Calculated properties

Q: What does rVV10 give for Kr in Fm-3m?
A: The calculated band gap is 6.8 eV.
When Kr (solid) is measured, the band gap is 11.6 eV (between occupied and unoccupied single-particle bands).

Task: estimate the GW (G0W0@HSE06) result for SiH2Br2 in C2/c.
Answer: calculated band gap 7.9 eV